DFT results

We ran DFT-r2SCAN on NaCa2Si3O8(OH) (P-1) and found that its shear modulus G is 50.0 GPa, its Young's modulus of elasticity is 127 GPa, its Poisson coefficient is 0.27, its ρ_calc is 2.88 g cm⁻³, its bulk modulus (K) is 90.9 GPa and its AU is 1.0. Measurements on NaCa2Si3O8(OH) (P-1) find a density of 2.88 g/cm³ (pectolite).